Simulation summary

## dehydrated a-SiO2 surface carrying free OH groups (1.4 per nm²) alongside strained, exposed Si atoms, F atom (bonded to Si of the surface; 0.6 Å below the adsorbate-free surface's top heavy atom) of reacted F2 (split into 2 × F (on Si)), coverage 0.69 × 10¹⁴ cm⁻²
r²SCAN on r²SCAN+rVV10 geometries results
remark: one small patch, and a learned potential made the glass; the surface is metastable, as it has a lower form; other products may be lower
Bader charge on F in the ground state: -0.83 e
F Bader charge (core-hole state, incl. hole charge): 0.01 e
ΔN_Bader of the adsorbate (core-hole state minus ground state, overestimates charge transfer): 0.16

## bare α-Al2O3 (0001) substrate, F atom (bonded to W, and to Al of the surface; F-W 2.09 Å, F-surface Al 1.80 Å) of intact adsorbed WF6, coverage 0.73 × 10¹⁴ cm⁻²
r²SCAN on r²SCAN+rVV10 geometries results
remark: partly dissociated, with a bond stretched by over 18%; at best metastable, as a reacted form is lower; a bond of the surface opens
Bader charge on F in the ground state: -0.77 e
F Bader charge (core-hole state, incl. hole charge): -0.03 e
ΔN_Bader of the adsorbate (core-hole state minus ground state, overestimates charge transfer): 0.18

## hydroxylated monoclinic HfO2(-111), with 2.3 terminal OH and 2.3 bridging OH per nm², F atom (bonded to Xe, and to Hf of the surface) of intact adsorbed XeF2, coverage 0.76 per nm²
r²SCAN on r²SCAN+rVV10 geometries results
remark: at best metastable, as a reacted form is lower
Bader charge on F in the ground state: -0.66 e

## TiSi2 (titanium disilicide) (space group Fddd), V_Si–F complex, F adjacent to 2 Ti and 1 Si
r2SCAN meta-GGA results
Bader charge on F: -0.80 e
QTAIM atomic basin volume of F: 10.6 Å3

## clean (010)-oriented NiSi surface (Pnma convention, b shorter than a and c), F atom (bonded to Mo; 4.3 Å above the adsorbate-free surface's top heavy atom; one of 2 alike) of intact adsorbed MoF6, coverage 0.89 × 10¹⁴ cm⁻²
r²SCAN on r²SCAN+rVV10 geometries results
remark: the thin slab distorts; the surface is metastable, as it has a lower form; partly dissociated, with a bond stretched by over 18%; at best metastable, as a reacted form is lower
Bader charge on F in the ground state: -0.60 e
max–min spread in initial-state F 1s chemical shifts among like atoms: 0.05 eV

## rutile stannic oxide, F_O-V_Sn complex, charge -3, atom: F with 2 Sn at 2.04 to 2.08 Å, part of the defect
r2SCAN meta-GGA results
ground-state Bader charge of F: -0.76 e

## Ru(0001) (clean surface), F atom (in C2H6FSi; bonded to Si, and to Ru of the surface) of reacted SiMe3F (split into C2H6FSi (on Ru) and CH3 (on Ru)), coverage 0.99 × 10¹⁴ cm⁻²
r²SCAN on r²SCAN+rVV10 geometries results
remark: other products may be lower
Bader charge on F in the ground state: -0.85 e
F Bader charge (core-hole state, incl. hole charge): -0.11 e
ΔN_Bader of the adsorbate (core-hole state minus ground state, overestimates charge transfer): 0.55

## (0001)-oriented β-Si3N4 with surface concentrations of 6.0 × 10¹⁴ NH2/cm² and 6.0 × 10¹⁴ NH/cm², F atom (in C5HF6O2, which has no bond to the surface; bonded to C; one of 6 alike) of reacted hexafluoroacetylacetone (enol) (split into C5HF6O2 (with no bond to the surface) and H (on N)), coverage 0.67 × 10¹⁴ cm⁻²
r²SCAN on r²SCAN+rVV10 geometries results
remark: other products may be lower
Bader charge on F in the ground state: -0.67 e
F Bader charge (core-hole state, incl. hole charge): 0.07 e
ΔN_Bader of the adsorbate (core-hole state minus ground state, overestimates charge transfer): 0.04
max–min spread in initial-state F 1s chemical shifts among like atoms: 0.09 eV

## (2×1)-reconstructed Si(100) surface with each dimer atom capped by one H, F atom (in F2S; bonded to S; one of 2 alike) of reacted SF4 (split into F2S (on Si) and 2 × F (on Si)), coverage 0.85 × 10¹⁴ cm⁻²
r²SCAN on r²SCAN+rVV10 geometries results
remark: other products may be lower
Bader charge on F in the ground state: -0.75 e
F Bader charge (core-hole state, incl. hole charge): -0.08 e
ΔN_Bader of the adsorbate (core-hole state minus ground state, overestimates charge transfer): 0.33

## bare RuAl(110) surface, F atom (in C4F3; bonded to C; F-C 1.31 Å; one of 2 alike) of reacted hexafluorobutadiene (split into 3 × F (on Al and Ru) and C4F3 (on Al and Ru)), coverage 1.00 × 10¹⁴ cm⁻²
r²SCAN on r²SCAN+rVV10 geometries results
remark: other products may be lower
Bader charge on F in the ground state: -0.64 e
F Bader charge (core-hole state, incl. hole charge): 0.05 e
ΔN_Bader of the adsorbate (core-hole state minus ground state, overestimates charge transfer): 0.68
max–min spread in initial-state F 1s chemical shifts among like atoms: 0.30 eV

## bare TiN(100) surface, F atom (bonded to Ti of the surface) of the adsorbed product of the step MoF6 → MoF5* + F*, coverage 0.86 × 10¹⁴ cm⁻²
r²SCAN on r²SCAN+rVV10 geometries results
remark: the program warned about the relaxation's electronic state; may be in another magnetic state; the product may have lower forms; may include a change of magnetic state
F Bader charge (core-hole state, incl. hole charge): 0.02 e
ΔN_Bader of the adsorbate (core-hole state minus ground state, overestimates charge transfer): 0.48

## wurtzite gallium(III) nitride, F_N-H_i complex, charge +1, atom: F with 2 Ga at 1.93 to 1.94 Å, part of the defect
r2SCAN meta-GGA results
ground-state Bader charge of F: -0.82 e

## O(2×1)/Mo(110) with threefold-hollow adsorption at θ_O = 0.5, F atom (bonded to Si; F-Si 1.57 Å; one of 2 alike) of intact adsorbed SiF4, coverage 0.89 × 10¹⁴ cm⁻²
r²SCAN on r²SCAN+rVV10 geometries results
remark: partly dissociated, with a bond stretched by over 18%; at best metastable, as a reacted form is lower
Bader charge on F in the ground state: -0.82 e
F Bader charge (core-hole state, incl. hole charge): -0.01 e
ΔN_Bader of the adsorbate (core-hole state minus ground state, overestimates charge transfer): 0.22
max–min spread in initial-state F 1s chemical shifts among like atoms: 0.08 eV

## 4H-carborundum (space group P6_3mc), F_C-V_Si complex, 4H polytype, charge -1, on the Si site with 4 C at 1.88 to 1.89 Å and the C site with 4 Si at 1.88 to 1.90 Å, atom: F with 3 Si at 1.91 to 2.36 Å, part of the defect
r2SCAN meta-GGA results
ground-state Bader charge of F: -0.93 e